| Crystal | Symmetry | System | Method | Nearest-neighbor distance of Pd at the dislocation core, charge state 0 [Å] | net atomic charge of Pd at the dislocation core from Löwdin population analysis, charge state 0 [e] | Distance r from the core center, most stable site, charge state 0 [Å] | Excess Voronoi volume of its most stable site in the clean dislocation core, for charge state 0 [%] |
|---|---|---|---|---|---|---|---|
| germanium | Fd-3m, cubic | Pd on Ge's site at the perfect screw dislocation, Burgers vector 1/2⟨110⟩, line along ⟨110⟩, core structure: glide set, reconstructed with a double period, one defect per 16.1 Å of line | r2SCAN meta-GGA | 2.43 | 0.35 | 2.9 | 5.4 |